Calculated properties

crystal & space group & case & functional & remark & result \\
\hline
intermetallic Sc3ZrPd12 & P4/mmm & Ta(Sc) (site 2 of 2), 1/6 substitution & BEEF-vdW & - & D(E) averaged from about 0.4 eV below to about 0.4 eV above EF 0.358 states/eV per atom \\
intermetallic HfIr2Zn & Fm-3m & neutral v(Zn), 32-atom supercell & mBEEF & doubtful & D(E) averaged from about 0.4 eV below to about 0.4 eV above EF 0.269 states/eV per atom \\
SnAsTe3 & - & Pb substituting for As in a sheet, 1 in 7 & GGA-PBEsol & - & D(E) averaged from about 0.4 eV below to about 0.4 eV above EF 0.446 states/eV per atom \\
hafnium titanium niobium silicide (Hf2TiNbSi8) & Pm & Ta(Hf) (site 1 of 2), 1/4 substitution & v2-sregTM & - & D(E) averaged from about 0.4 eV below to about 0.4 eV above EF 0.384 states/eV per atom \\
intermetallic Mn4Pd3Ni & Fmmm & - & BEEF-vdW & - & D(E) averaged from about 0.4 eV below to about 0.4 eV above EF 0.563 states/eV per atom; near-EF spin polarization -46.98 %; max. atomic spin moment ms 3.812 μ_B \\
Ge8Si5C3 & Cm & As substituting for Si (site 1 of 5), 1 in 15 & HSE & - & D(E) averaged from about 0.4 eV below to about 0.4 eV above EF 0.112 states/eV per atom \\
Y2PtSi3 & P6/mmm & Zr substituting for Y (next to 12 Si), 1 in 8 & r²SCAN & - & D(E) averaged from about 0.4 eV below to about 0.4 eV above EF 0.293 states/eV per atom \\
SrPd2Zn & C2/m & neutral Pd-on-Sr antisite (20-fold site), 36-atom cell & HSE & - & D(E) averaged from about 0.4 eV below to about 0.4 eV above EF 0.239 states/eV per atom \\
intermetallic Hf2Fe7 & C2/m & - & r²SCAN & - & D(E) averaged from about 0.4 eV below to about 0.4 eV above EF 0.584 states/eV per atom; near-EF spin polarization -23.35 %; max. atomic spin moment ms 2.722 μ_B \\
intermetallic W7Ni6 & R-3m & - & vdW-DF3-opt1 & - & D(E) averaged from about 0.4 eV below to about 0.4 eV above EF 0.962 states/eV per atom \\
hafnium niobium platinum sulfide (HfNbPtS6) & P3m1 & neutral Pt(Nb), 36-atom supercell & rVV10 & - & D(E) averaged from about 0.4 eV below to about 0.4 eV above EF 0.243 states/eV per atom \\
intermetallic Sr2MgIr4Sn3 & P-4m2 & - & r²SCAN & - & D(E) averaged from about 0.4 eV below to about 0.4 eV above EF 0.391 states/eV per atom \\